DFT results

the gas-phase reaction Zr(NMe2)3(OH) → Zr(NMe2)3 + OH was studied in PBE0-D3(BJ), where its Zr-O distance to the leaving ligand in the reactant equals 1.956 Å, its total Wiberg-Mayer bond order to the leaving ligand equals 0.91, its relaxed force constant of the bond that breaks equals 260 N/m, its Bader charge on the leaving ligand in the reactant equals -0.71 e and its electronic dissociation energy to unrelaxed fragments equals 546 kJ/mol. Within PBE0-D3(BJ), the gas-phase reaction Zr(MeCp)(OtBu)3 → Zr(MeCp)(OtBu)2 + OtBu is found to have a Zr-O distance to the leaving ligand in the reactant of 1.937 Å, a total Wiberg-Mayer bond order to the leaving ligand of 0.95, a relaxed force constant of the bond that breaks of 302 N/m, a Bader charge on the leaving ligand in the reactant of -0.66 e and an electronic dissociation energy to unrelaxed fragments of 492 kJ/mol.